Calculated properties

According to LAK on r²SCAN geometries, an O atom (bonded to 2 In, 1 Ga and 1 Zn; to 2 In and 1 Ga without the defect; 2.85 Å from the defect) at an O vacancy holding one H (charge +1; as H on metal; the missing O was bonded to 2 Ga and 1 Zn; nearest metals Ga at 1.7 Å, Zn at 1.8 Å, Ga at 2.8 Å, Zn at 3.4 Å and Ga at 3.7 Å) in InGaZnO4 in a low-density amorphous state at 5.24 g/cm³ (remark: such values missed their lab check; a learned potential made the glass; the structure isn't a minimum in HSE06; includes a lasting rearrangement of the glass) has a quadrupole coupling C_Q of ¹⁷O of -2.30 MHz.